Compound; Case; Theory; Remark; Interatomic distance between bonded O and Ru atoms [angstrom]; Length of the shortest bond from oxygen to surface silicon [angstrom]; d_max(O–Si) to the surface [angstrom]; Height along the surface normal, measured from the adsorbate-free slab's topmost heavy atom [angstrom]
fully CH3-functionalized Si(111), one CH3 per top-layer atom; "O atom (in HO2Ru; bonded to Ru, and to 2 Si of the surface) of reacted RuO4 (split into HORu (with H from the slab, on C) and 3 × O (on Si)), coverage 0.87 per nm²"; r2SCAN+rVV10; other products may be lower; 2.17; 1.68; 1.70; -1.6